The recoil ejection of TiO2 from the surface of (100) surface of TiN, initially bare, with 5.6 oxygen atoms added per square nanometer (kick along the outward normal to the group TiO2 as a whole with ligands that it shared with its neighbours, which has 2 Ti-N and 2 O-Ti bonds to the surface and whose Ti lies 1.04 Å below the highest atom, 0.71 nm² cell at 0 K) was studied in r2SCAN molecular dynamics (remark: not checked against measurements; the threshold for a recoil of one of its atoms alone could be quite different), where its threshold recoil energy equals 16.3 eV and its ratio of the threshold recoil energy to the frozen-atom removal energy equals 1.37.